Calculations on tetragonal Mo5Nb3 (P-4m2) with DFT-r2SCAN yield a density of states N(E) averaged over approximately EF ± 0.2 eV of 0.526 states/eV per atom.
Calculations on tetragonal ordered Cs0.5K0.5GaS2 (I422) with DFT-r2SCAN yield a low-frequency dielectric constant of 10.4.
With r2SCAN+rVV10, we obtain for ZrFe4Au (F-43m) a density of states N(E) averaged over approximately EF ± 0.2 eV of 0.432 states/eV per atom, a spin polarization ratio near the Fermi energy of -18.77 % and a largest single-site spin moment (m_max) of 2.636 μB.
Calculations on MgCdS2 (P3m1) with DFT-PBEsol yield a mean atomic volume of 23.7 A^3/atom.
With rev-vdW-DF2, we obtain for GeTe (Cmc21) (on the lattice of SiTe) a density of states N(E) averaged over approximately EF ± 0.2 eV of 0.219 states/eV per atom and a Fermi-surface average of vF of 3.367 10⁵ m/s.
With DSH, we obtain for Na2SrPbCl6 (R3) a computed smallest direct gap of 6.954 eV.
With DFT-PBEsol, we obtain for tetragonal Ca3Cu2Mg (P4/mmm) ((100) in-plane biaxial strain of -0.5%) a density of states N(E) averaged over approximately EF ± 0.2 eV of 0.821 states/eV per atom, a strain energy of 0.203 meV atom⁻¹ and an average in-plane stress (σxx + σyy)/2 (tensile > 0) of -0.307 GPa.
With GAM, we obtain for rhombohedral AlMg3O6Sc (R3m) a ⟨ε∞⟩ of 3.249, a n∞ (orientational average) of 1.802 and a Δn (ne − no) of -0.098.
Calculations on rhombohedral ordered SnS1.5Se0.25Te0.25 (R3m) with DFT-PBEsol yield a lowest optical-branch frequency at the BZ center (negative for an imaginary mode) of 48.42 cm⁻¹.
Calculations on Ag2CdSiSSe3 (Cm) with DFT-HSE06 yield a smallest first-neighbour distance of silver of 2.544 Å and a distance from silver to the furthest atom in its first coordination sphere of 2.667 Å.
With DFT-PBEsol, we obtain for LuTiAl6 (P-6m2) (remark: without LO-TO splitting) a highest phonon wavenumber at q = 0 (without LO–TO splitting) of 332 cm⁻¹.
Calculations on tetragonal AgGaTe4Zn2 (I-42m) with DFT (LDA) yield a heat of formation of -0.20 eV per atom.
With PET-OMAD-S (machine-learned potential), we obtain for monoclinic C3NbTiW (Cm) a shear modulus (VRH average) of 135.6 GPa, a Hill Young's modulus EH of 347.7 GPa, a Poisson's ratio νH in the Hill approximation of 0.282, an aggregate compressional wave velocity VP of 6.914 km s⁻¹, a transverse elastic wave velocity in the polycrystal of 3.809 km s⁻¹ and a θD from elastic constants of 573.9 K.
Calculations on TaAsO5 (P4/nmm) (on the lattice of TaPO5) with HISS+SOC yield a computed bandgap energy of 6.69 eV.
Calculations on KSrHgBi (F-43m) with DFT-r2SCAN yield a heat of formation of -0.71 eV per atom.
Calculations on hexagonal Al2Hf3In3 (P-62m) with SevenNet-l3i5 (machine-learned potential) (remark: doubtful: it relaxed to a cell whose proportions differ from the given one's by over 8%; without LO-TO splitting) yield a highest phonon wavenumber at q = 0 (without LO–TO splitting) of 265 cm⁻¹.
Calculations on SrCaWMoO8 (I-4) with DFT (LDA) yield a computed bandgap energy of 3.79 eV.
With WC, we obtain for rhombohedral BiCsSTe (R3m) a computed bandgap energy of 1.23 eV.
When CdS (P63mc) is measured, the band gap is 2.5 eV (wurtzite, bulk). Calculations on wurtzite CdS (P63mc) with SCAN0 yield a computed smallest direct gap of 3.021 eV.
Calculations on Cs2ZnSnCl6 (Fm-3m) with MS2 yield a computed smallest direct gap of 2.753 eV.
With DFT-r2SCAN, we obtain for zinc-blende BeS (F-43m) a Poisson's ratio νH in the Hill approximation of 0.213, an aggregate compressional wave velocity VP of 8.964 km s⁻¹, a transverse elastic wave velocity in the polycrystal of 5.413 km s⁻¹ and a θD from elastic constants of 731.3 K.
Calculations on orthorhombic ordered Ga0.5Al0.5BSb2 (Amm2) with DFT-r2SCAN (remark: without LO-TO splitting) yield a highest phonon wavenumber at q = 0 (without LO–TO splitting) of 528 cm⁻¹.
With PET-MAD-S 1.6 (machine-learned potential), we obtain for orthorhombic HfSi6VW (Fmm2) a shear modulus (VRH average) of 124.1 GPa, a Hill Young's modulus EH of 295.0 GPa, a Poisson's ratio νH in the Hill approximation of 0.188, an aggregate compressional wave velocity VP of 6.462 km s⁻¹, a transverse elastic wave velocity in the polycrystal of 4.004 km s⁻¹ and a θD from elastic constants of 547.1 K.
With DFT-r2SCAN, we obtain for orthorhombic F2HNa3 (Immm) (-1.6% strain applied along the [001] axis) a distance from hydrogen to the furthest atom in its first coordination sphere of 2.338 Å and an average lateral strain of 0.353 %.